DFT results

With DFT-r2SCAN, we obtain for WMoO6 in Amm2 a formation enthalpy of -2.18 eV/atom.